Simulation summary

Al5Cu2Ni3 (C2/m) by WC (remark: doubtful: it includes the strain energy of another functional's geometry) → energy relative to the composition-weighted average of AlCu and AlNi in their C2/m forms -20.45 meV/atom